Calculations on LiBa4AgC2O10 (I-42m) with PBEsol yield a C33 of 110.2 GPa, a C44 of 19.65 GPa, a νH of 0.316, a longitudinal wave velocity of the polycrystalline aggregate of 4.537 km/s, an isotropic aggregate VS of 2.353 km/s and a Debye temperature ΘD from the average sound velocity of 324.3 K.

With r2SCAN+rVV10, we obtain for NaLiZrF6 (P312) an average volume per atom of 12.9 Å^3/atom.